Computed values

EtCOOH adsorbed on W(110), with half a layer of O in threefold hollows (2×1), coverage 0.88 per nm², intact by r2SCAN+rVV10 => net Bader charge on the adsorbate 0.02 e, work function change on adsorption -1.04 eV
O-precovered Ru(0001) (3.9 O per nm²) with adsorbed CH$_{2}$CC, 1.02 nm² cell by rev-vdW-DF2 => net Bader charge on the adsorbate -0.69 e, work function change on adsorption -0.12 eV, highest harmonic wavenumber of the adsorbate 3057 cm-1
CH$_{2}$NCH adsorbed on the Al/Co-terminated CoAl(110) surface by rev-vdW-DF2 => net Bader charge on the adsorbate -1.12 e, work function change on adsorption (one adsorbate per 0.91 nm²) -0.58 eV, highest harmonic wavenumber of the adsorbate 3073 cm-1
P adatom on Si-terminated tetragonal MoSi$_{2}$(112) by rev-vdW-DF2 (remark: the surface itself rearranges) => net Bader charge on the adsorbate -1.05 e, work function change on adsorption (one adsorbate per 1.24 nm²) 0.04 eV, highest harmonic wavenumber of the adsorbate 343 cm-1
SiOC(CF3)(CHC(CF3)(O)) adsorbed on Rh(111) by rev-vdW-DF2 => net Bader charge on the adsorbate 0.08 e, work function change on adsorption (one adsorbate per 1.57 nm²) 0.19 eV, highest harmonic wavenumber of the adsorbate 3048 cm-1
MoH2Cp2 adsorbed on Mo(110) precovered with 4.6 NH per nm², 1.75 nm² cell by rev-vdW-DF2 => net Bader charge on the adsorbate -1.67 e, work function change on adsorption -0.49 eV, highest harmonic wavenumber of the adsorbate 3150 cm-1
cyclo[C(CHCH2)CHCHCHCH] adsorbed on Si-terminated IrSi(011) (axes b < a < c) by rev-vdW-DF2 => net Bader charge on the adsorbate -1.19 e, work function change on adsorption (one adsorbate per 1.57 nm²) -0.49 eV, highest harmonic wavenumber of the adsorbate 3119 cm-1
clean alpha-phase Al$_{2}$O$_{3}$(0001) substrate after SiH$_{2}$ adsorption, coverage 0.73 per nm², intact by r2SCAN+rVV10 (remark: at best metastable, as a reacted form is lower in r2SCAN+rVV10) => net Bader charge on the adsorbate 0.12 e, vacuum level shift on adsorption 0.14 eV
HexSH adsorbed on amorphous SiO2 with 4.1 OH per nm², coverage 0.69 per nm², intact by r2SCAN+rVV10 (remark: one small patch, and a learned potential made the glass; the surface is metastable, as it has a lower form) => net Bader charge on the adsorbate 0.10 e, vacuum level shift on adsorption 0.15 eV
SiH$_{4}$ on O-terminated TiN(111), with a full O layer occupying the next N layer's sites, coverage 1.08 per nm², intact by r2SCAN+rVV10 (remark: an idealized termination) => net Bader charge on the adsorbate 0.01 e, work function change on adsorption 0.02 eV
Ti(CH3CH(CH2)CH3)I3 adsorbed on Al-terminated γ-TiAl(110) by rev-vdW-DF2 => net Bader charge on the adsorbate -1.55 e, work function change on adsorption (one adsorbate per 1.37 nm²) 0.11 eV, highest harmonic wavenumber of the adsorbate 3010 cm-1
NF$_{3}$ on AlN(0001) terminated by a 3:1 mix of NH$_{2}$ and NH$_{3}$ on the top Al atoms, coverage 1.00 per nm², intact by r2SCAN+rVV10 (remark: the slab has an unscreened polarization field) => net Bader charge on the adsorbate -0.02 e, vacuum level shift on adsorption 0.09 eV
Ir* on Ir(211) in the presence of 5.5 preadsorbed F* per nm², 1.09 nm² cell by rev-vdW-DF2 (remark: an adsorbed state may be short-lived) => net Bader charge on the adsorbate 0.41 e, work function change on adsorption -0.27 eV, highest harmonic wavenumber of the adsorbate 165 cm-1
Mo(CH$_{3}$NCH$_{2}$) on Si-terminated Mo$_{5}$Si$_{3}$(110) by rev-vdW-DF2 => net Bader charge on the adsorbate -0.41 e, work function change on adsorption (one adsorbate per 1.01 nm²) -0.67 eV, highest harmonic wavenumber of the adsorbate 3004 cm-1
AlMe3 adsorbed on Ge(100)-(2×1), with one SH and one H on each dimer, and every SH on the same side of the row, coverage 0.78 per nm², intact by r2SCAN+rVV10 (remark: at best metastable, as a reacted form is lower in r2SCAN+rVV10) => net Bader charge on the adsorbate 0.00 e, vacuum level shift on adsorption 0.40 eV
Si-terminated PtSi(011) with adsorbed cyclo[CCHCHCHCH] (axes b < a < c) by rev-vdW-DF2 => net Bader charge on the adsorbate -1.15 e, work function change on adsorption (one adsorbate per 1.58 nm²) -0.38 eV, highest harmonic wavenumber of the adsorbate 3131 cm-1
atomic F adsorbed on Al-terminated RuAl(100) precovered with 4.7 I per nm², 1.07 nm² cell by rev-vdW-DF2 => net Bader charge on the adsorbate -0.91 e, work function change on adsorption 0.18 eV, highest harmonic wavenumber of the adsorbate 559 cm-1
Ti(CH$_{2}$)(CH$_{3}$)(ads) on Si-terminated TiSi$_{2}$(111), C54 phase by rev-vdW-DF2 => net Bader charge on the adsorbate -0.65 e, work function change on adsorption (one adsorbate per 1.36 nm²) -0.64 eV, highest harmonic wavenumber of the adsorbate 3007 cm-1
C$_{2}$H$_{4}$ on amorphous Si$_{3}$N$_{4}$ bearing NH$_{2}$ and NH at 4.3 and 4.3 per nm², respectively, coverage 0.86 per nm², intact by r2SCAN+rVV10 (remark: one small patch, and a learned potential made the glass; the surface is metastable, as it has a lower form; at best metastable, as a reacted form is lower in r2SCAN+rVV10) => net Bader charge on the adsorbate -0.01 e, vacuum level shift on adsorption 0.00 eV
SiH4 adsorbed on zinc-blende ZnS(110), with one H2S for each top Zn, a third of them split into SH and H, coverage 0.82 per nm², intact by r2SCAN+rVV10 (remark: the surface is metastable, as it has a lower form) => net Bader charge on the adsorbate -0.01 e, vacuum level shift on adsorption 0.03 eV
SiCl2SiCl3 adsorbed on Si-terminated TaSi2(10-12) by rev-vdW-DF2 => net Bader charge on the adsorbate -0.49 e, work function change on adsorption (one adsorbate per 1.53 nm²) 0.39 eV, highest harmonic wavenumber of the adsorbate 566 cm-1
CH3N(CH2)CH2CH(CH3)O adsorbed on Ni-terminated δ-Ni2Si(100) (axes b < a < c) by rev-vdW-DF2 => net Bader charge on the adsorbate -0.70 e, work function change on adsorption (one adsorbate per 1.05 nm²) -1.31 eV, highest harmonic wavenumber of the adsorbate 3108 cm-1
pyrrole adsorbed on amorphous Si2N2O with 1.7 NH2, 3.4 OH and 3.4 NH per nm², coverage 0.85 per nm², intact by r2SCAN+rVV10 (remark: one small patch, and a learned potential made the glass; the surface is metastable, as it has a lower form) => net Bader charge on the adsorbate 0.00 e, vacuum level shift on adsorption 0.37 eV
trifluoroacetylacetone (enol) adsorbed on hydroxylated monoclinic ZrO2(-111), with 4.5 bridging OH per nm², coverage 0.75 per nm², intact by r2SCAN+rVV10 (remark: at best metastable, as a reacted form is lower in r2SCAN+rVV10; a bond of the surface opens) => net Bader charge on the adsorbate -0.25 e, vacuum level shift on adsorption 0.17 eV
Ni(CH$_{3}$C(O)CC(CH$_{3}$)O)/NiAl(110) (Al/Ni termination) by rev-vdW-DF2 => net Bader charge on the adsorbate -1.72 e, work function change on adsorption (one adsorbate per 0.94 nm²) -1.00 eV, highest harmonic wavenumber of the adsorbate 3068 cm-1
SiHMe3 adsorbed on hydroxylated monoclinic HfO2(-111), with 2.3 terminal OH, 2.3 bridging OH and 2.3 H2O per nm², coverage 0.76 per nm², intact by r2SCAN+rVV10 => net Bader charge on the adsorbate 0.04 e, vacuum level shift on adsorption -0.37 eV
SiClF2 adsorbed on Co/Si-terminated CoSi(100) by rev-vdW-DF2 => net Bader charge on the adsorbate -0.24 e, work function change on adsorption (one adsorbate per 1.17 nm²) 0.68 eV, highest harmonic wavenumber of the adsorbate 840 cm-1
ZrCp(NMe2)3 adsorbed on Si(111), with one CH3 on each top Si atom, coverage 0.87 per nm², intact by r2SCAN+rVV10 => net Bader charge on the adsorbate 0.00 e, vacuum level shift on adsorption -0.03 eV
Ru(acac)(CO) adsorbed on Ru/Si-terminated CsCl-type RuSi(110), acac: acetylacetonate by rev-vdW-DF2 => net Bader charge on the adsorbate -0.70 e, work function change on adsorption (one adsorbate per 1.7 nm²) -0.43 eV, highest harmonic wavenumber of the adsorbate 3049 cm-1
dicobalt hexacarbonyl tert-butylacetylene adsorbed on bare anatase TiO2(101), coverage 0.52 per nm², intact by r2SCAN+rVV10 => net Bader charge on the adsorbate 0.02 e, vacuum level shift on adsorption -0.32 eV
H$_{2}$S/NiO(100) adsorption system with a bare substrate, coverage 0.73 per nm², intact by r2SCAN+rVV10 (remark: no Hubbard U) => net Bader charge on the adsorbate 0.10 e, vacuum level shift on adsorption -0.29 eV, magnitude of the adsorbate's Hirshfeld spin moment 0.06 μB
BF$_{3}$ adsorbed on the amorphous InGaZnO$_{4}$ surface carrying 6.9 OH per square nanometre, coverage 0.86 per nm², intact by r2SCAN+rVV10 (remark: partly dissociated, with a bond stretched by over 18%; one small patch, and a learned potential made the glass; the surface is metastable, as it has a lower form; a bond of the surface opens) => net Bader charge on the adsorbate -0.02 e, vacuum level shift on adsorption 0.85 eV